DFT results

## hexagonal Ru [P63/mmc, hexagonal], Pd substituting for Ru at the (10-12) coherent twin boundary
r2SCAN results
remark: not checked against measurements
ΔE_seg (smaller-volume site in the fault plane, negative = segregation favored): 0.080 eV
segregation energy at the lowest-energy site near the fault (negative = bound): -0.287 eV

## one B atom filling a single Ta vacancy 1.2 Å beneath the Si-terminated (10-12) facet of TaSi2, B displaced from the lattice site after relaxation
r2SCAN+rVV10 on rescaled rev-vdW-DF2 geometries results
remark: the same calculation in rev-vdW-DF2 missed its lab check on pure metals; metastable, as the impurity lies over 1 eV lower away from the site; reference state: metastable, as the impurity lies lower away from the site
E_segr from a like site at 4.2 Å depth to this site (negative if exothermic): -1.41 eV

## hexagonal Zr [P63/mmc, hexagonal], Pb_Zr at the (0001) I2 stacking fault
RPBE on r2SCAN geometries results
remark: not checked against measurements
segregation energy at the site closest to the fault plane (negative = bound): -0.331 eV

## cubic InP [F-43m, cubic], In-site Be at the (111) ISF, defect charge of -1
r2SCAN (VASP) results
remark: not checked against measurements; uncertain by about 0.005 eV from the potential step across the fault
dopant segregation energy at the site closest to the fault plane, taken from the side of the polar fault with the lower dopant energy, negative values meaning segregation is favored: 0.059 eV
dopant segregation energy at the most favorable site near the fault, taken from the side of the polar fault with the lower dopant energy, negative values meaning segregation is favored: 0.035 eV

## Au [Fm-3m], Ta on Au's site at the coherent twin boundary on (111)
r2SCAN results
remark: not checked against measurements
segregation energy at the site closest to the fault plane (negative = bound): 0.078 eV
segregation energy at the lowest-energy site near the fault (negative = bound): 0.016 eV

## RuAl [Pm-3m], Cu on Al's site at the antiphase boundary on (110), with a shift of 1/2[1-11], after sliding sideways from the ideal structure
PBEsol on r2SCAN geometries results
remark: not checked against measurements
segregation energy at the site closest to the fault plane (negative = bound): -0.342 eV

## cubic C [Fd-3m, cubic], Ga substituting for C at the (111) coherent twin boundary, q = 0, including its carrier, as in heavily doped material
r2SCAN results
remark: not checked against measurements
segregation energy at the site closest to the fault plane (negative = bound): -0.369 eV

## SiC [F-43m], Al on C's site at the intrinsic stacking fault on (111), charge -1
HSE06 on r2SCAN geometries (VASP) results
remark: not checked against measurements; uncertain by about 0.01 eV from the potential step across the fault
dopant segregation energy at the site closest to the fault plane, taken from the side of the polar fault with the lower dopant energy, negative values meaning segregation is favored: 0.126 eV
dopant segregation energy at the most favorable site near the fault, taken from the side of the polar fault with the lower dopant energy, negative values meaning segregation is favored: 0.004 eV

## fluorine substituting for a single silicon atom 0.6 Å beneath the nickel-terminated (100) surface of delta-Ni2Si, b < a < c setting, F relaxes off-site
RPBE on rescaled rev-vdW-DF2 geometries results
remark: the same calculation in rev-vdW-DF2 missed its lab check on pure metals
E_segr from a like site at 3.5 Å depth to this site (negative if exothermic): -2.17 eV

## Pt [Fm-3m], Cu on Pt's site at the top of the slip by 1/6[11-2] on (111)
r2SCAN results
remark: not checked against measurements
segregation energy at the site closest to the fault plane (negative = bound): 0.065 eV
segregation energy at the lowest-energy site near the fault (negative = bound): -0.023 eV
Δγ per 1% of sites (dilute random solution estimate): -2.1 mJ/m²

## cubic GaAs [F-43m, cubic], substitutional P on the As sublattice at an anti-phase boundary on (110), laterally displaced from the ideal structure, net charge 0 e (e > 0)
HSE06 on r2SCAN geometries (VASP) results
remark: not checked against measurements; the reference site may not be converged
segregation energy at the site closest to the fault plane (negative = bound): 0.025 eV
segregation energy at the lowest-energy site near the fault (negative = bound): -0.023 eV

## Ag [Fm-3m], Sb on Ag's site at the coherent twin boundary on (111)
PBEsol on rescaled r2SCAN geometries (VASP) results
remark: not checked against measurements
segregation energy at the site closest to the fault plane (negative = bound): -0.044 eV

## cubic BN [F-43m, cubic], B-site As at the (111) ISF, defect charge of 0
HSE06 on r2SCAN geometries results
remark: not checked against measurements; a lower structure may be missing
segregation energy at the site closest to the fault plane (negative = bound): -0.217 eV

## cubic Mo [Im-3m, cubic], Zr substituting for Mo at the unstable stacking fault for 1/2[1-11] slip on (110)
r2SCAN results
remark: not checked against measurements
segregation energy at the site closest to the fault plane (negative = bound): -0.298 eV
Δγ per 1% of sites (dilute random solution estimate): -7.6 mJ/m²

## cubic Ge [Fd-3m, cubic], interstitial palladium at an intrinsic stacking fault on the (111) plane, defect charge of 0
PBEsol on rescaled r2SCAN geometries (VASP) results
remark: not checked against measurements; the reference site may not be converged
ΔE_seg, most favourable site in the fault, negative values favouring segregation: -0.181 eV

## tetragonal MoSi2 [I4/mmm, tetragonal], O_Si at the (110) stacking fault, R = 1/4[1-11]
r2SCAN results
remark: not checked against measurements; the reference site may not be converged; a lower structure may be missing
segregation energy at the site closest to the fault plane (negative = bound): -0.619 eV